{"compound": "Ba2GaSnAs", "space_group": "P2_1/m", "system": "(100) surface, slab thickness = 22.6 Å", "method": "DFT-r2SCAN", "surface energy [J/m2]": 0.32}
{"compound": "MgNiIn5", "space_group": "P4/mmm", "system": "Ca_Mg, 1 out of 4", "method": "DFT-HSE06", "density of states within about 0.4 eV of the Fermi level [states/eV per atom]": 0.353}